When Al2Se3 (space group R-3m) is calculated with r2SCAN+D3(BJ), the E_form is -0.92 eV/atom. When Al2Se3 (phase not stated) is measured, the formation enthalpy is -542.7 kJ/mol (298 K).
We ran LDA on Ta4VN5 (space group P-6m2) and found that its E_form is -1.54 eV/atom.
We ran PBEsol on Al6As5Sb (space group P3m1, #156) and found that its E_form is -0.36 eV/atom.
We ran BEEF-vdW on In3Al3Ni2Co4 (space group I4/mmm, #139) and found that its E_form is -0.18 eV/atom.
When YLa3O8 (space group Cm, #8) is calculated with PBEsol, the E_form is -2.97 eV/atom.
When HfSSe (space group P3m1) is calculated with HSE06+D3(BJ) (remark: doubtful: it includes the strain energy of another functional's geometry), the E_form is -1.69 eV/atom.
When InBNAs (space group Amm2) is calculated with optB88-vdW, the E_form is -0.11 eV/atom.
When PbSr3S4 (space group P4/mmm, #123) is calculated with HSE06 (remark: doubtful: it includes the strain energy of another functional's geometry), the E_form is -1.90 eV/atom.
When CdHfN2 (space group P3m1) is calculated with PBEsol, the E_form is -0.85 eV/atom.
We ran r²SCAN on ZnFr4Sb2 (space group R-3m, #166) and found that its E_form is -0.54 eV/atom.
We ran PBEsol on GaIn3N4 (space group R3m, #160) and found that its E_form is -0.08 eV/atom.
When AlGaInP3 (space group P3m1, #156) is calculated with MACE-MPA-0 (machine-learned potential), the E_form is -0.40 eV/atom.
When Zr2BS MAX phase is calculated with PBEsol, the E_form is -1.30 eV/atom.
We ran LDA on HfMnN2 (space group P3m1, #156) and found that its E_form is -1.30 eV/atom.
We ran r2SCAN+D3(BJ) on Hf4S7Te (space group Pm) and found that its E_form is -1.77 eV/atom.
When VTaZr2N4 (space group P3m1, #156) is calculated with r²SCAN, the E_form is -1.46 eV/atom.
When sodium hafnate (space group C2/c, #15) is calculated with PBEsol (remark: doubtful: two programs disagree under PBEsol), the E_form is -2.56 eV/atom.
We ran r2SCAN+rVV10 on Mo2NbSe2Te4 (space group P3m1, #156) and found that its E_form is -0.52 eV/atom.
When Zn3PdRh2 (space group P4/mmm, #123) is calculated with PET-OMat-S (machine-learned potential), the E_form is -0.46 eV/atom.
When Sn2Au2Ni (space group P-6m2, #187) is calculated with LDA (remark: doubtful: it includes the strain energy of another functional's geometry), the E_form is -0.15 eV/atom.
We ran r²SCAN on In4NPAs2 (space group P-4m2, #115) and found that its E_form is -0.18 eV/atom.
When ScZrRu2 (space group Fm-3m) is calculated with HSE06 (remark: doubtful: it includes the strain energy of another functional's geometry), the E_form is -0.87 eV/atom.
We ran SCAN+rVV10 on AgSc5Se8 (space group F-43m, #216) and found that its E_form is -1.69 eV/atom.
When Fe2Ni3Pt (space group P4/mmm) is calculated with HSE06 (remark: doubtful: it relaxed to a cell whose proportions differ from the given one's by over 8%), the E_form is -0.23 eV/atom.
We ran optPBE-vdW on SrLaYAg (space group P4mm) and found that its E_form is -0.13 eV/atom.
We ran HSE06 on Ga5P4Sb (space group Cm) and found that its E_form is -0.43 eV/atom.
We ran PBEsol on PbSnGe2 (space group P-4m2, #115) and found that its E_form is 0.16 eV/atom.
We ran r²SCAN on ZnPb4S3Se2 (space group R3m, #160) and found that its E_form is -0.63 eV/atom.
When CoCu2Sr2O2S2 (space group I4/mmm, #139) is calculated with PBEsol, the E_form is -1.40 eV/atom.
When NbTaTi (space group P3m1, #156) is calculated with r²SCAN, the E_form is 0.03 eV/atom.
We ran PBEsol on CaInGa2 (space group Cmcm) and found that its E_form is -0.37 eV/atom.
When barium yttrium oxide (space group Fd-3m, #227) is calculated with SevenNet-l3i5 (machine-learned potential), the E_form is -3.26 eV/atom.